Simulation summary

[PBE0-D3(BJ)//ωB97X-D3(BJ)] the gas-phase dissociation CrO2Br → CrO2 + Br (remark: not checked against measurements): ΔE_diss(0 K) = 2.93 eV
[CCSD(T)//ωB97X-D3(BJ)] unimolecular decomposition of TeO2F(g) to TeOF(g) and O(g) (remark: not checked against measurements): ΔE_diss(0 K) = 2.51 eV